Calculated properties

Compound	System	Method	Minimum principal value of the onsite force-constant tensor Φ_ii of the carbon atom [eV/Å²]	Intermediate principal on-site spring constant k_mid of carbon [eV/Å²]	on-site IFC of C (stiffest axis) [eV/Å²]
sapphire (Al2O3)	C at the Al position (C(Al)), q = -1	DFT-PBEsol	9.8	12.3	39.6